First-principles data

Calculations on the gas-phase reaction Li(tfac) → Li + tfac (tfac: trifluoroacetylacetonato) with a collision-limit estimate on PBE0-D3(BJ) (remark: not checked against measurements) yield a maximum possible log10 k∞ at 200 °C, k∞ in s⁻¹ of -36.6, a maximum possible log10 k∞ at 300 °C, k∞ in s⁻¹ of -27.2 and a maximum possible log10 k∞ at 400 °C, k∞ in s⁻¹ of -20.6.
Calculations on polar orthorhombic ZrO2 with Ti substituting for 18.8% of the cations (σ = 0, Zr26Ti6O64 SQS (one configuration), monodomain, direction 1 = longest axis, direction 3 = +P defined from the fluorite structure) with r2SCAN+rVV10 (remark: not checked against measurements; uncertain, as one strain is very soft) yield a piezoelectric strain coefficient d31 of -37.9 pm/V, a piezoelectric strain coefficient d32 of -6.5 pm/V, a piezoelectric strain coefficient d15 of -22.9 pm/V and a piezoelectric strain coefficient d24 of 7.2 pm/V.
With r2SCAN-D4//ωB97X-D3(BJ), we obtain for the gas-phase electron-impact dissociative ionization CuHCl + e⁻ → Cl⁺ + CuH + 2e⁻ (remark: not checked against measurements; the double hybrid and the other functionals disagree) a thermochemical threshold at 0 K of 15.70 eV.
Calculations on the gas-phase dissociation SiFClBrI → SiFBrI + Cl with PBE0-D3(BJ)//ωB97X-D3(BJ) (remark: not checked against measurements) yield a bond dissociation energy D_0 of 4.49 eV.
With DFT (r2SCAN), we obtain for interstitial H in amorphous In-Ga-Zn-O with an In:Ga:Zn atomic ratio of 2:1:3 (162-atom supercell, sample 6) (remark: a learned potential made the glass; not checked against measurements; the RPA puts such levels lower in energy) a +1/-1 charge-state transition level measured downward from the CBM (each charge at its preferred site, non-hydride configurations excluded at -1) of -1.26 eV.
With r2SCAN + T-matrix and Boltzmann transport, we obtain for W on Al's site in alpha-Al2O3 (R-3c) (neutral, 3 unpaired electrons, 1e20 defects/cm³, averaged over directions) (remark: this method missed its lab check; leaves out scattering by the defect's spin or reorientation; may not be converged in the phonon mesh) a decrease in the lattice contribution to the thermal conductivity at 300 K of 35 % and a 1/κ_defective − 1/κ_pristine at 300 K of 14 m K/kW.
Calculations on the reaction Si-O + HF → Si-F + H-O of one molecule with one Si-O bond in 7 at.% F-doped silica glass (SiOF) modeled as Si36F8O68 (in the product state after cleavage of one typical Si–O bond (length 1.62 Å, Si–O–Si angle 142°, Si center bound to 4 O, departing O to 2 Si)) with r2SCAN+rVV10 (remark: the glass is a bond-switching model) yield a partial charge of the attacked silicon from Bader analysis of 3.28 e, a q_Bader(leaving O) of -1.47 e, a Bader charge on the F atom of the molecule of -0.86 e and an AIM charge on the hydrogen atom being transferred of 0.68 e.
With RPBE-D3//r2SCAN+rVV10, we obtain for HCl adsorbed on fluorinated monoclinic HfO2(001) with 7.6 bridging F per nm² (coverage 0.95 per nm², reacted: split into Cl (on Hf) and H (on O), 1 Cl-H bond opened) (remark: not checked against measurements; one of several forms of this termination; the surface is metastable, as it has a lower form) a reactive adsorption energy from the gas (negative if exothermic) of -1.04 eV.
Calculations on Mo (single atom) / free-standing pristine 1L InSe (at the energy maximum along the penetration reaction coordinate) with r2SCAN+rVV10 (remark: the top is a crossing of two electronic states; the highest hop lies on one face, not in the crossing) yield an out-of-plane distance from the center plane of the sheet of 3.76 Å, an electrons lost by Mo according to Bader charge analysis of 0.62 e, a r_min(Mo–Se) of 2.61 Å, a r_min(Mo–In) of 2.95 Å and a ΔE_def(sheet) of 0.40 eV.
Calculations on the aqueous cleavage of the Si-Cl bond of Si(OSiH3)3-Cl (a cluster model of SiO2 with leftover Cl) by water (helped by HF) (with 3 extra explicit water molecules and 1 M etchant, via an associative route) with PBE0-D3(BJ)/SMD//B3LYP-D4 (remark: this method missed its lab check; the change with temperature is unreliable) yield a log10 of the reaction rate per bond in 1/s from the Eyring equation at 80 °C with 1 M etchant of 1.9.
Calculations on an In atom (with a share of the trapped electrons; neighbours O at 2.10, 2.13, 2.21 and 2.21 Å; nearest metal In at 3.11 Å; 4.67 Å from the defect) at interstitial H (charge -1; as a hydroxyl; nearest metals In at 2.5 Å, In at 2.5 Å, In at 2.8 Å, In at 3.0 Å and In at 3.1 Å) in a-In-Ga-O (cation ratio In:Ga = 3:1) with HSE06 ΔSCF on r2SCAN geometries (remark: not checked against measurements; a learned potential made the glass; it may ionize in a larger cell; metals trap two of the electrons, and in HSE06 such forms are almost never as stable as charge +1; includes a lasting rearrangement of the glass; without the cell's charged background, about 0.2 eV higher per unit of positive charge) yield a ΔEB(In 3d) with respect to the pristine-film In average of -0.19 eV.
With r2SCAN-D4/SMD//B3LYP-D4, we obtain for the aqueous cleavage of the Si-N bond of SiCl(OH)2-NHSiH3 (a cluster model of nitride with leftover Cl) by acid hydrolysis with H3O⁺ (with 3 extra explicit water molecules and 1 M etchant, via an associative route) (remark: this method missed its lab check) a free energy of the product complex with respect to the isolated reactants at 25 °C of -29.4 kJ mol⁻¹.
With r2SCAN+rVV10//rev-vdW-DF2, we obtain for AlHF2 adsorbed on Rh(111) (remark: the same calculation in rev-vdW-DF2 missed its lab check on binding energies; a bond is so stretched that an adsorbate may be little more than its pieces; the slab's lower magnetic state isn't used) a harmonic Gibbs free energy of adsorption at 10 Pa and 200 °C of -1.61 eV, a harmonic Gibbs free energy of adsorption at 10 Pa and 300 °C of -1.37 eV and a harmonic Gibbs free energy of adsorption at 10 Pa and 400 °C of -1.13 eV.
Calculations on a free pair of neutral nitrogen and rhodium atoms (most stable electronic state found) with scalar-relativistic r2SCAN yield an energy difference ΔE between the second-lowest and lowest electronic configurations found at a separation of 0.2 Å of 0.64 eV, an energy difference ΔE between the second-lowest and lowest electronic configurations found at a separation of 0.25 Å of 0.64 eV, an energy difference ΔE between the second-lowest and lowest electronic configurations found at a separation of 0.3 Å of 0.37 eV, an energy difference ΔE between the second-lowest and lowest electronic configurations found at a separation of 0.35 Å of 0.03 eV, an energy difference ΔE between the second-lowest and lowest electronic configurations found at a separation of 0.4 Å of 0.27 eV and an energy difference ΔE between the second-lowest and lowest electronic configurations found at a separation of 0.45 Å of 0.31 eV.
With transition-state theory on r2SCAN+rVV10, we obtain for the reaction Ru(tmm)(CO)2* + H2 → Ru(tmm)(CO)2(H2) (which leaves the surface) on amorphous Si3N4 with 4.3 NH2 and 4.3 NH per nm², carrying the product of Ru(tmm)(CO)3 → Ru(tmm)(CO)2* + CO (at a gas pressure of 10 Pa, in a 1.16 nm² simulation cell) (remark: not checked against measurements; its edge-sharing tetrahedra may be unusually reactive; one patch of a glass that a learned potential made; the slab has a lower form) an Arrhenius activation energy for product desorption into the gas phase at 250 °C of 0.59 eV, a log10(A_des / s⁻¹) for the gaseous product at 250 °C of 17.8 and a log10 of the rate coefficient for desorption of the gaseous product in s⁻¹ at 250 °C of 12.2.
With harmonic transition-state theory on optB88-vdW//rev-vdW-DF2, we obtain for CHCCHCHCCHO* dissociation into CHCCHCHC* and HCO* on W(110) (remark: the same calculation in rev-vdW-DF2 missed its lab check on barriers) a log10 k_fwd (s⁻¹) at 200 °C of 4.8, a log10 k_fwd (s⁻¹) at 300 °C of 6.3, a log10 k_fwd (s⁻¹) at 400 °C of 7.3 and a 300 °C reverse rate constant per site at unit coverages, log10(k/s⁻¹) of 2.1.